clean Cu(111) surface, (cyclopentadienyl)tris(dimethylamido)hafnium adsorbed on a full inhibitor layer of diethyl sulfide (bound by Et2S → C4H9S* + ½ H2; 2.7 per nm²), less one molecule per cell,, surface cell area 1.48 nm²
functional: rev-vdW-DF2//r2SCAN+rVV10
remark: not checked against measurements
molecular adsorption energy (negative if bound): -0.80 eV

SiBrCH3* → SiCH3* + Br* on the Si-terminated NbSi2(10-12) surface
functional: optB88-vdW//rev-vdW-DF2
remark: not checked against measurements
reaction energy (each species adsorbed separately): -0.85 eV